Computed values

| Compound | Symmetry | Case | expt. | Method | Remark | Result |
|---|---|---|---|---|---|---|
| cubic Ba3PbO | Pm-3m | fixed Sr3PbO cell | - | r²SCAN | doubtful: two programs disagree under PBEsol | C11 141.5 GPa; polycrystalline longitudinal elastic wave velocity vl 4.153 km s⁻¹ |
| tetragonal TiHfCN | P4/mmm | uniaxial strain ∥ [001]: -1.6% | - | PBEsol | - | V/N 10.7 Å3/atom |
| rhombohedral BiFeO3 | R3c | at 8 GPa | BiFeO3 (R3c) at ambient pressure: ordered moment 3.8 μB (for Fe, approximate) | r²SCAN | - | largest on-site spin moment 3.926 μB |
| rhombohedral Nb3MoO6 | R3 | - | - | PET-OMat-S (machine-learned potential) | without LO-TO splitting | maximum zone-center phonon frequency (no LO-TO splitting) 575 1/cm |
| rock-salt TiN | Fm-3m | biaxially strained by -1.5% in the (110) plane | - | PBEsol | - | density of states N(E) averaged over approximately EF ± 0.2 eV 0.407 states/eV per atom; avg. Fermi velocity vF 7.229 10⁵ m/s |
| bcc Fe | Im-3m | - | bulk modulus 160 GPa (approximate value) | EAM (force field) | - | B0 166 GPa |
| Mn2SeTe | Cm | +2% biaxial strain in the (010) plane | - | PET-OMat-S (machine-learned potential) | doubtful | strain energy Es 4.488 meV per atom; average in-plane stress (tensile positive) 1.170 GPa |
| Li4CuCoO4 | P2/m | - | - | HSE03 | - | net magnetic moment μ 0.20 μB per atom |
| tetragonal LaC2 | - | under an applied pressure of 2 GPa | - | r²SCAN+D4 | - | density of states N(E) averaged over approximately EF ± 0.2 eV 0.317 states/eV per atom; avg. Fermi velocity vF 7.704 10⁵ m/s |
| thortveitite-type In2Si2O7 | - | biaxially strained by +1.5% in the (100) plane | - | LDA | doubtful | direction-averaged hole mass mh (harmonic mean) 2.023 mₑ |
| rhombohedral TaSi4C5 | R3m | - | - | LAK | doubtful: it includes the strain energy of another functional's geometry | enthalpy of formation -0.14 eV per atom |
| BaMgPt6O8 | Pm-3 | - | - | LDA | doubtful: it includes the strain energy of another functional's geometry | enthalpy of formation -1.19 eV per atom |